Calculated properties

Crystal  Case  Functional  Remark  Result
amorphous InGaZnO4 with 6.9 OH per nm²  Si atom (in C6H15O3Si; bonded to 3 O, and to O of the surface) of the adsorbed product of the step O-H* + Si(OEt)4 → O-Si(OEt)3* + EtOH, coverage 0.86 per nm²  r2SCAN ΔSCF on r2SCAN+rVV10 geometries  not checked against measurements; one small patch, and a learned potential made the glass; the surface is metastable, as it has a lower form; the product may have lower forms  core-level Si 2p3/2 binding-energy shift (relative to Si bonded to 4 O in gaseous Si(OEt)4) -0.67 eV; initial-state part of the Si 2p3/2 shift (relative to Si bonded to 4 O in gaseous Si(OEt)4) 0.23 eV; final-state (screening) part of the Si 2p3/2 shift (relative to Si bonded to 4 O in gaseous Si(OEt)4) -0.90 eV
amorphous SiO2 network  one NH3 molecule, at the bottleneck of one simulation cell, within a ring of 10 Si and 10 O, centered 2.48 Å from the nearest atom of the unperturbed glass, shortest contact H···O 2.11 Å  transition-state theory on r2SCAN+rVV10  not checked against measurements; a learned potential made the glass; may hold only below about 10^3 Pa; a lower path may be missing; uncertain by an order of magnitude or more; a real film may be far more permeable  log10 of that cell's dilute-gas permeability in mol/(m s Pa) at 25 °C -17.7
c-silicon  substitutional Ge complexed with substitutional Se, in the q = +2 charge state  DFT-r2SCAN  such values missed their lab check; one k-point can split like atoms by about 0.3 eV; the frozen core may make Si's shifts 10 to 20% too large  initial-state Si 2p core-level binding-energy shift relative to the perfect crystal, averaged over 3 atoms 3.0 Å from the defect center 0.70 eV; initial-state Si 2p core-level binding-energy shift relative to the perfect crystal, averaged over 3 atoms 3.2 Å from the defect center 1.47 eV; initial-state Si 2p core-level binding-energy shift relative to the perfect crystal, averaged over 4 atoms 4.1 Å from the defect center 0.63 eV; initial-state Si 2p core-level binding-energy shift relative to the perfect crystal, averaged over 3 atoms 4.8 Å from the defect center 0.48 eV; initial-state Si 2p core-level binding-energy shift relative to the perfect crystal, averaged over 3 atoms 5.0 Å from the defect center 0.60 eV
reaction Ru(MeCp)2* + O* → Ru(MeCp)* + cyclo[C(CH3)(O)CHCHCHCH]* on Ru(0001)  -  rev-vdW-DF2  this method missed its lab check; only an estimate, as no saddle converged  activation energy relative to the separately adsorbed reactants 0.93 eV